When cleavage along a (111) plane doped with Pb at Al sites in Al (Fm-3m) (3.63 Pb per nm² or 1 per 4 primitive cells of the plane, neutral cell, cut between atomic planes 2.30 Å apart) is calculated with RPBE on rescaled r2SCAN geometries (remark: not checked against measurements), the change in the rigid work of separation per Pb atom (from the pure crystal's) is -0.89 eV, the peak traction (in rigid separation, estimated at r2SCAN's peak opening) is 7.07 GPa and the relative change in the peak traction (from the pure crystal's, estimated at r2SCAN's peak opening) is -34.6 %.